Within transition-state theory on PBEsol with r2SCAN+rVV10's prefactor, S/Cu(111) (single adatom) (remark: the same calculation in r2SCAN+rVV10 missed its lab check on barriers) is found to have a Γ$_{hop}$ per path in the easiest direction at 25 °C of 7.9e+09 s⁻¹, a Γ$_{hop}$ per path in the easiest direction at 100 °C of 2.8e+10 s⁻¹ and a Γ$_{hop}$ per path in the easiest direction at 250 °C of 1.2e+11 s⁻¹.